Calculations on ordered MnTe0.5Se0.5 [P-6m2, no. 187] with r2SCAN yield an E_form of -0.71 eV atom⁻¹. Calculations on the (10-10) surface of BaSn2S2 [P-3m1] with r²SCAN+rVV10 (remark: perhaps lowered by a distortion) yield a γ_surf of 0.54 J m⁻². Calculations on CsLiMgBr4 [P63, no. 173] with r2SCAN yield a volume of 37.6 Å³ per atom. Calculations on CsFe2O4 [P6322] with r²SCAN+U yield a net spin moment of 0.00 μB/atom. With r²SCAN+rVV10, we obtain for AuGeP [P21/c] an E_form of -0.17 eV atom⁻¹. With r2SCAN, we obtain for Ta6AuC5 [P63/mmc, no. 194] a K0 of 290 GPa. Calculations on the (11-4) surface of Cs4(CN)I3 [Cm] with r2SCAN yield a γ_surf of 0.14 J m⁻². With r2SCAN, we obtain for Hf3Au8In13 [R3m] a crystal density of 10.84 g/cm³, an energy above the convex hull of competing phases of 22 meV/atom, an atomisation energy per atom of 3.60 eV atom⁻¹ and a total DOS at the Fermi energy of 0.27 per eV per atom. Calculations on NiPd2O3 [Ama2] with r²SCAN+U yield a crystal density of 7.39 g/cm³ and an energy above the convex hull of competing phases of 45 meV/atom. Calculations on BaFe2O3(OH)2·9H2O [P-1, no. 2] with r²SCAN+U+rVV10 yield a calculated lowest direct bandgap of 3.49 eV. With r²SCAN+rVV10, we obtain for Cr3TeSe2 [R-3m, no. 166] (remark: the magnetic order is undecided) a net spin moment of 2.00 μB/atom. Calculations on TlGeSe3 [Cc] with r2SCAN yield a crystal density of 5.66 g/cm³, an energy above the convex hull of competing phases of 5 meV/atom and an atomisation energy per atom of 3.08 eV atom⁻¹. With r2SCAN, we obtain for ZnGaN2 [P3m1, no. 156] (spin polarization neglected) a volume of 12.2 Å³ per atom. With r²SCAN+rVV10, we obtain for InSi2Sb [I-42d, no. 122] a net spin moment of 0.00 μB/atom. Calculations on cubic BaCoO3 (221) with r2SCAN (remark: perhaps lowered by a distortion) yield a γ_surf of 0.61 J m⁻². With r2SCAN, we obtain for VBeSi4 [I4/mcm, no. 140] a volume of 13.9 Å³ per atom.